Computed values

gaseous LaCl2(SH), name: dichloro(sulfanyl)lanthanum / ωB97X-D3(BJ) / center-to-ligand La-Cl separation: 2.600 Å / d(La–S): 2.677 Å / angle between two La–Cl bonds: 124 deg / Cl-La-S bond angle (min.): 116 deg / maximum Cl–La–S valence angle: 119 deg